DFT results

Pca2_1 HfO$_{2}$ (010) slab in vacuum (8 cation layers), bare slab, in-plane cell relaxed, areas taken before relaxation, polar axis [001] by r2SCAN+rVV10 (remark: not checked against measurements; the k-mesh can miss a band edge) → average ionization potential of the two surfaces 7.48 eV, mean electron affinity of the two faces 3.17 eV, computed energy gap (counting any surface states) 4.30 eV